Simulation summary

## Mg6WSeO12 (R-3)
PET-OMAD-S (machine-learned potential) results
bulk modulus B: 140 GPa